Calculations on a rhenium-on-zinc substitution in Ga1 In1 O4 Zn1 [R3m] with hybrid DFT (HSE06) (remark: this charge state isn't settled) yield a shortest Re–O bond length, q = +5 of 1.73 Å, a displacement of Re from the lattice site in charge state +5 of 0.03 Å, a shortest Re–O bond length, q = +4 of 1.75 Å, a displacement of Re from the lattice site in charge state +4 of 0.08 Å, a shortest Re–O bond length, q = +3 of 1.84 Å and a displacement of Re from the lattice site in charge state +3 of 0.14 Å.
Calculations on a rhenium-on-silicon substitution in N2 O1 Si2 [Cmc2$_1$] with DD-RSH-CAM yield a shortest Re–O bond length, q = 0 of 1.81 Å, a displacement of Re from the lattice site in charge state 0 of 0.25 Å, a shortest Re–O bond length, q = -1 of 1.85 Å, a displacement of Re from the lattice site in charge state -1 of 0.28 Å, a shortest Re–O bond length, q = -2 of 1.68 Å and a displacement of Re from the lattice site in charge state -2 of 0.77 Å.
Calculations on a rhenium-on-zirconium substitution in O2 Zr1 [Pca2$_1$] with hybrid DFT (HSE06) yield a shortest Re–O bond length, q = +3 of 1.73 Å, a displacement of Re from the lattice site in charge state +3 of 0.27 Å, a shortest Re–O bond length, q = +2 of 1.81 Å, a displacement of Re from the lattice site in charge state +2 of 0.06 Å, a shortest Re–O bond length, q = +1 of 1.94 Å and a displacement of Re from the lattice site in charge state +1 of 0.06 Å.
With DFT (r2SCAN), we obtain for Re on Mg's site in MgAl2O4 spinel [Fd-3m] (remark: this charge state isn't settled) a shortest Re–O bond length, q = +1 of 2.00 Å, a displacement of Re from the lattice site in charge state +1 of 0.01 Å, a shortest Re–O bond length, q = 0 of 2.08 Å, a displacement of Re from the lattice site in charge state 0 of 0.01 Å, a shortest Re–O bond length, q = -1 of 1.94 Å and a displacement of Re from the lattice site in charge state -1 of 0.49 Å.
Calculations on a rhenium-on-gallium substitution in monoclinic Ga$_2$O$_3$ (4i Wyckoff site, 6 O neighbours, mean distance 2.00 Å) with hybrid DFT (HSE06) yield a shortest Re–O bond length, q = +1 of 1.99 Å and a displacement of Re from the lattice site in charge state +1 of 0.05 Å.
With DD-RSH-CAM, we obtain for a rhenium-on-zinc substitution in B4 ZnO (remark: this charge state isn't settled) a shortest Re–O bond length, q = +5 of 1.73 Å, a displacement of Re from the lattice site in charge state +5 of 0.26 Å, a shortest Re–O bond length, q = +4 of 1.74 Å, a displacement of Re from the lattice site in charge state +4 of 0.27 Å, a shortest Re–O bond length, q = +3 of 1.83 Å and a displacement of Re from the lattice site in charge state +3 of 0.29 Å.
Calculations on a rhenium-on-tantalum substitution in B-Ta$_2$O$_5$ with hybrid DFT (HSE06) yield a shortest Re–O bond length, q = -1 of 1.91 Å, a displacement of Re from the lattice site in charge state -1 of 0.12 Å, a shortest Re–O bond length, q = -2 of 1.95 Å, a displacement of Re from the lattice site in charge state -2 of 0.27 Å, a shortest Re–O bond length, q = -3 of 1.97 Å and a displacement of Re from the lattice site in charge state -3 of 0.35 Å.